r2SCAN meta-GGA gives cubic Zr<sub>3</sub>GeO<sub>8</sub> (P-43m) an electronic contribution to the dielectric constant of 4.84, a minimum optical phonon frequency at q = 0 of 146 1/cm and a top of the phonon spectrum at Γ with the LO–TO correction applied of 773 1/cm. r2SCAN meta-GGA predicts that orthorhombic IrBeSi (Pnma) has a calculated bandgap of 0.0 eV. r2SCAN meta-GGA gives orthorhombic CaYAlO<sub>4</sub> (CALYO) (Cmcm) a formation energy from the elements of -3.5 eV/atom. r2SCANh gives orthorhombic AgMoO<sub>2</sub>(AsO<sub>4</sub>) (P2<sub>1</sub>2<sub>1</sub>2<sub>1</sub>) a calculated bandgap of 2.8 eV. r2SCAN+rVV10 with independent particles and HSE06's gap, where absorption reaches 1 per μm predicts that tetragonal K<sub>2</sub>NaPO<sub>4</sub> (I-4) (gap: HSE06, wavelength: 589, thickness: 500) (remark: by direct transitions alone, 1.25 eV above the indirect gap) has an absorption onset (α = 1 μm⁻¹) of 7.28 eV. r2SCAN meta-GGA gives WMo2Te2O15 (P1) a ρ of 5.89 g/cm3, an E<sub>hull</sub> (compound itself excluded from the hull) of 49 meV atom⁻¹ and a crystal binding energy relative to isolated atoms of 4.93 eV/atom. PET-OMAD, on a structure that it relaxed and DFT didn't gives LiTi3N4 (Cmmm) (partner: TiN(001), face: (1 0 0)) a W<sub>ad</sub> on TiN(001) (MLIP energies and relaxed geometry, no DFT relaxation) of 2.93 J/m2 and a wetting ratio with TiN(001) from a machine-learned potential (structure relaxed with that potential, not with DFT) of 1.14. r2SCAN+rVV10 predicts that orthorhombic RbPt (Cmcm) has a formation energy from the elements of 0.0 eV/atom. HSE06 hybrid DFT predicts that rhombohedral Pb<sub>3</sub>Te<sub>2</sub>I<sub>2</sub> (R-3m) has a calculated direct gap E<sub>g</sub>^dir of 1.66 eV. r2SCAN meta-GGA gives rhombohedral Ca<sub>2</sub>Pd<sub>3</sub>Ge (R-3m) a V/N of 19 Å^3/atom. r2SCAN meta-GGA gives hexagonal ThCoGa (P-62m) a net magnetic moment μ of 0.0 Bohr magnetons per atom. r2SCAN meta-GGA gives orthorhombic RhPS (Pca2<sub>1</sub>) a ρ of 6.06 g/cm3, an E<sub>hull</sub> (compound itself excluded from the hull) of -215 meV atom⁻¹ and a crystal binding energy relative to isolated atoms of 4.80 eV/atom. When RhPS (pyrite type) is measured, the density is 6.14 g/cm³ (298 K, X-ray density). r2SCAN+rVV10 predicts that tetragonal AlCrTe<sub>2</sub> (I-42d) has an effective mass of electrons of 0.35 m0. r2SCAN meta-GGA predicts that tetragonal CaPd<sub>2</sub>Ge<sub>2</sub> (I4/mmm) has a hyperbolic bandwidth of 0.00 eV, a lightness index L* of 78 and a smallest principal value of ħω_p of 5.29 eV. r2SCAN meta-GGA predicts that monoclinic Cd<sub>3</sub>UO<sub>6</sub> (P2<sub>1</sub>/c) has a formation energy from the elements of -2.1 eV/atom. PBEsol, at 300 K with vibrations predicts that YPdP (P63/mmc) has an atomic volume at 300 K with phonon contributions (PBEsol) of 18.44 Å^3/atom.